Compound & Symmetry & Functional & Result \\
\hline
Fe$_{6}$RhPt$_{5}$ & Immm, no. 71 & DFT (r2SCAN) & theoretical bandgap 0.0 eV \\
PdIr$_{2}$S$_{4}$ & Pnma, no. 62 & DFT (r2SCAN) & nearest-neighbour Pd–S distance 2.22 Å; nearest-neighbour Ir–S distance 2.32 Å \\
K$_{3}$Bi$_{3}$ZrS$_{8}$ & R$\bar{3}$m, no. 166 & r2SCAN+rVV10 & mean atomic volume 28 Å^3/atom \\
La2Ir2Zn & C2/c & DFT (r2SCAN) & intensity reflection coefficient at 450 nm 50 %; intensity reflection coefficient at 550 nm 48 %; intensity reflection coefficient at 633 nm 52 %; intensity reflection coefficient at 650 nm 52 % \\
Cs$_{4}$Pa$_{3}$Ge$_{4}$O$_{17}$ & C2/m, no. 12 & hybrid DFT (HSE06) & size of the largest magnetic moment inside any protactinium atomic sphere 0.51 μB \\
Li$_{2}$BaMnV$_{2}$O$_{8}$ & P$\bar{3}$, no. 147 & r2SCAN+U & modulus of elasticity in shear 43.6 GPa; elastic modulus (E) 112 GPa; negative ratio of transverse to axial strain 0.28; ρ$_{calc}$ 4.15 g/cm3; bulk modulus 83.6 GPa; universal anisotropy factor A$_{U}$ 0.09 \\
LiNdSn & P6$_{3}$mc, no. 186 & DFT (r2SCAN) & average Bader volume of Li 3.8 Å3; average Bader volume of Nd 24.1 Å3; average Bader volume of Sn 47.9 Å3 \\
W$_{2}$Ir$_{9}$Pt & P4/mmm, no. 123 & DFT (r2SCAN) & real permittivity ε′ at 633 nm -5.1; ε$_{2}$ at 633 nm 48 \\
BiClF$_{2}$ & Cmcm, no. 63 & r2SCAN+rVV10 & nearest-neighbour Bi–F distance 2.38 Å; nearest-neighbour Bi–Cl distance 2.84 Å \\
Fe$_{3}$CoAs$_{4}$ & Pm, no. 6 & DFT (r2SCAN) & Fe-3d N(E$_{F}$) per eV per Fe atom 0.52; Co-3d N(E$_{F}$) per eV per Co atom 0.46; As-4s N(E$_{F}$) per eV per As atom 0.026; As-4p N(E$_{F}$) per eV per As atom 0.13 \\
ScMo & P4/nmm, no. 129 & DFT (r2SCAN) & interband ε$_{2}$ averaged over 800–2500 nm 43 \\
AgBO2 & C2/m & DFT (r2SCAN) & 4d orbital population per Ag atom (occupied states) 9.8; centre of gravity of the occupied Ag 4d states with respect to the top of the valence band -2.42 eV; 2p orbital population per B atom (occupied states) 1.0; centre of gravity of the occupied B 2p states with respect to the top of the valence band -6.37 eV; 2p orbital population per O atom (occupied states) 4.9; centre of gravity of the occupied O 2p states with respect to the top of the valence band -4.64 eV \\